Simulation summary

4H-SiC in P63mc, Zn on Si's site, 4H polytype, hexagonal (h) Si site, charge -2, no free-carrier scattering, 1e20 defects/cm³, averaged over directions
functional: HSE06 (partly with r²SCAN force constants) + T-matrix and Boltzmann transport
remark: the same calculation in r2SCAN missed its lab check on dopants that give free carriers; the defect's scattering is probably a little low; from a small supercell, whose images affect the defect strongly
k_L (T = 200 K): 370 W/(m·K)
k_L (T = 400 K): 154 W/(m·K)
k_L (T = 600 K): 103 W/(m·K)

gaseous BH2(NH2), name: aminoborane
functional: CCSD(T)//ωB97X-D3(BJ)
remark: not checked against measurements
adiabatic ionization energy: 10.54 eV